Calculations on GaB3N2P2 (No. 38) with DFT (LDA) yield a theoretical E_g of 0.00 eV.
With WC, we obtain for theta-Al2O3 (No. 12) (+2% isotropic strain within the (001) plane) a directionally averaged hole effective mass (harmonic mean) of 5.020 mₑ.
Calculations on LiPSe2 (No. 9) (+2.4% (100) biaxial strain, out-of-plane dimension fixed) with DFT (PBE) yield a theoretical min. direct gap of 1.175 eV.
Measurements on TiSe2 (hexagonal, P-3m1) at ambient pressure find a density of 5.26 g/cm³. With PBE+D3(BJ), we obtain for TiSe2 (No. 194) (under 2 GPa) a crystallographic density D_x of 5.615 g cm⁻³, an average distance from each atom to its closest neighbor of 2.547 Å and a shortest interatomic distance involving Ti of 2.547 Å.
With PBE+D3(BJ), we obtain for ordered WReS2Te0.5Se1.5 (No. 6) (under 0.5 GPa) a V/N of 18.8 Å3/atom.
In the lab, unstrained AlN (hexagonal, P63mc) shows a band gap of 6.28 eV (0 K). Calculations on layered hexagonal AlN (P63/mmc) (+1.2% uniaxial strain along [0001]) with DFT (LDA) yield a theoretical E_g of 3.19 eV.
Calculations on a two-dimensional structure of ordered HfSe0.75S1.25 (biaxial strain ε_∥ = -2.4%) with HSE06@PBE yield an E_vac − E_CBM of 4.92 eV.
Calculations on NiGa2S4 (C2/m) (+1.5% uniaxial strain along [010], other dimensions held) with rev-vdW-DF2 yield an average distance from each atom to its closest neighbor of 2.286 Å, a shortest center-to-vertex distance in the S coordination polyhedron of 2.235 Å and a longest S bond length in the first coordination shell of 2.408 Å.
With DFT (LDA), we obtain for ZnSiN2 (No. 187) a V/N of 11.2 Å3/atom.
Calculations on Ta2W3VC6 (Cm) (-3% biaxial strain in the (010) plane, other dimensions held) with DFT (PBEsol) yield a density of states N(E) averaged over approximately E_F ± 0.4 eV of 0.499 states/eV per atom, a strain energy of 54.41 meV/atom and a mean in-plane normal stress in the tension-positive convention of -28.63 GPa.
Calculations on ordered FeGa1.5Al1.5 (No. 10) with PET-OMat-S (machine-learned potential) yield a softest optical mode frequency at q = 0 (negative if unstable) of 72.89 1/cm.
With LAK, we obtain for Ni2Cu3 (C2/m) (remark: doubtful) a density of states N(E) averaged over approximately E_F ± 0.2 eV of 0.667 states/eV per atom.
In experiments on AgBr (Fm-3m), the Young's modulus is 24.7 GPa. In experiments on AgBr (rocksalt, Fm-3m), the shear modulus is 9 GPa. Calculations on AgBr (F-43m) with DFT (PBEsol) yield a Voigt–Reuss–Hill shear modulus of 3.95 GPa, an E_VRH of 11.45 GPa, a c11 of 39.22 GPa, a c12 of 35.50 GPa and a c44 of 6.51 GPa.
Calculations on Na2NI (No. 187) with r2SCAN+D4 yield a density of states N(E) averaged over approximately E_F ± 0.2 eV of 0.330 states/eV per atom.
With DFT (PBEsol), we obtain for ordered Sc0.4In0.4Ga0.2N (No. 8) a theoretical min. direct gap of 1.926 eV.
Calculations on AgCuBr2 (No. 166) with PET-OMat-S (machine-learned potential) yield a ΔE_f of -0.30 eV atom⁻¹.
Calculations on MgFeO2 (No. 166) with DFT (PBEsol) yield a softest optical mode frequency at q = 0 (negative if unstable) of 200.1 1/cm.
Calculations on Cd4BeZnSe2Te4 (No. 156) with DFT (PBEsol) yield a crystallographic density D_x of 5.698 g cm⁻³, an average distance from each atom to its closest neighbor of 2.587 Å, a lattice constant a of 4.330 Å, a lattice constant c of 21.40 Å and an average distance from the Be site to its 4 nearest neighbors of 2.464 Å.
With DFT (PBE), we obtain for Na2Nb3S6 (No. 155) a theoretical E_g of 0.00 eV.
Calculations on Mn2FeTe3 (R-3c) (-3% biaxial strain in the (0001) plane) with DFT (PBEsol) yield a lattice constant a of 6.892 Å, a lattice constant c of 15.84 Å, a crystallographic density D_x of 8.387 g cm⁻³, an average distance from each atom to its closest neighbor of 2.636 Å, a shortest center-to-vertex distance in the Te coordination polyhedron of 2.636 Å and a longest Te bond length in the first coordination shell of 2.676 Å.
With DFT (LDA), we obtain for HgSnSeTe (No. 123) a V/N of 26.2 Å3/atom.
Calculations on ordered W0.75Mo0.25O3 (No. 75) (-3% isotropic strain within the (001) plane) with DFT (PBE) (remark: doubtful) yield an effective mass of electrons of 0.27 mₑ.
With DFT (LDA), we obtain for ordered In0.75Al0.25P0.5As0.5 (No. 8) (+4.5% isotropic strain within the (100) plane) a strain energy of 41.31 meV/atom and a mean in-plane normal stress in the tension-positive convention of 5.534 GPa.
Calculations on ordered CoGa0.5Al0.5 (No. 123) (+1.6% isotropic strain within the (100) plane) with PET-MAD-S 1.6 (machine-learned potential) yield a strain energy of 5.494 meV/atom and a mean in-plane normal stress in the tension-positive convention of 4.867 GPa.